PbSn₂HgTe₄ [P2/m], point defect In_{Sn} (site 2 of 2), 25% In by HSE06 -> N(E) within ~0.4 eV of EF 0.287 states/eV per atom
Mg₁₄ZrAl [Amm2], point defect Cd_{Mg} (site 7 of 7), 7.14% Cd by r2SCAN -> N(E) within ~0.4 eV of EF 0.432 states/eV per atom
CoAg₄Cu₃ [P3m1], point defect Pd_{Ag} (next to 9 Ag and 3 Cu), 6.25% Pd by r2SCAN -> N(E) within ~0.4 eV of EF 0.377 states/eV per atom, near-EF spin polarization -23.78 %, total spin moment ms of the cell 7.565 μB, largest on-site spin moment 2.007 μB
Sr4Zn [I4/mmm], Li substituting for Zn, 1 in 5 by HISS -> N(E) within ~0.4 eV of EF 0.923 states/eV per atom
Ta₄Nb₂C₃ [P3m1] by optB86b-vdW -> N(E) within ~0.4 eV of EF 0.337 states/eV per atom
NiPt [C2/m], point defect Zn_{Ni} (next to 4 Ni and 8 Pt), 1 in 16 by r2SCAN -> N(E) within ~0.4 eV of EF 0.958 states/eV per atom, near-EF spin polarization -50.07 %, total spin moment ms of the cell 17.14 μB, largest on-site spin moment 1.022 μB
Cu₄NiAgAl₆ [I4/mmm] by r2SCAN -> N(E) within ~0.4 eV of EF 0.203 states/eV per atom
ScZr₂ZnN [P4/mmm], neutral point defect Oᵢ, 30-atom cell by PBEsol -> N(E) within ~0.4 eV of EF 0.526 states/eV per atom